Computed values

Calculations on VNbTa2Si2 (space group Amm2) (at 6 GPa) with r²SCAN yield a N(E) within ~0.2 eV of E_F of 0.497 states/eV per atom.

With GGA-PBEsol, we obtain for a freestanding sheet of VSn2S6 (+1% biaxial strain in its plane) an electron work function of 6.03 eV.

With PET-OMat-S (machine-learned potential), we obtain for Zr4Nb2C3N3 (space group P-3m1) (P-3m1 order with 33% unlike pairs) a mean atomic volume of 12.1 Å^3/atom.

With TPSS, we obtain for HFeS2 (space group Pnnm) (remark: doubtful: it includes the strain energy of another functional's geometry) a ΔE_f of -0.19 eV/atom.

Calculations on Sc7Cl10 (space group C2/m) (-0.5% biaxial strain in the (001) plane) with GGA-PBEsol yield a N(E) within ~0.4 eV of E_F of 0.565 states/eV per atom, an energy difference ΔE with respect to the unstrained lattice of 0.205 meV atom⁻¹ and an average in-plane normal stress (+ tensile, − compressive) of -0.285 GPa.

With MACE-MPA-0 (machine-learned potential), we obtain for Zn2AsBr (space group P3m1) (remark: without LO-TO splitting) a highest optical phonon frequency at Γ of 233 1/cm.

With LDA, we obtain for AgIn2 (space group I4/mmm) (at 1.5 GPa) a calculated band gap of 0.00 eV. When AgIn2 (C16, I4/mcm) at ambient pressure is measured, the band gap is 0 eV (a metal, no gap).

With RPBE, we obtain for CuAlTe2 (space group R3m) a calculated band gap of 0.00 eV. In experiments on CuAlTe2 (I-42d), the band gap is 2.06 eV.

With GGA-PBE, we obtain for MoWSe2Te2 (space group P-6m2) a reciprocal of the direction-averaged inverse hole effective mass of 0.616 m_e.

Calculations on La2MnHfO6 (space group P4/mmm) with GGA-PBEsol yield a N(E) within ~0.2 eV of E_F of 0.384 states/eV per atom, a DOS spin polarization near E_F of -49.65 % and a largest single-site spin moment (m_max) of 2.300 Bohr magnetons.

Calculations on PtAgCuAl (space group Pmmm) (+2.4% uniaxial strain along [001]) with GGA-PBE yield a N(E) within ~0.2 eV of E_F of 0.376 states/eV per atom, an energy difference ΔE with respect to the unstrained lattice of 3.346 meV atom⁻¹ and a σ_uniaxial (tensile > 0) of 2.946 GPa.

Calculations on InAl2N3 (space group P3m1) (-2% uniaxial strain along [1-100]) with PET-MAD-S 1.6+D3(BJ) (machine-learned potential) yield an energy difference ΔE with respect to the unstrained lattice of 3.814 meV atom⁻¹ and a σ_uniaxial (tensile > 0) of -5.019 GPa.